Computed values

[r²SCAN] ErBe2Si2 (space group I4/mmm): calculated density = 5.55 g/cc, DOS at the Fermi level = 0.332 per eV per atom
[PBEsol] Si: the Si(001) surface with 4 Ge added, structure 40b515: energy difference ΔE with respect to the starting configuration = -1.95 eV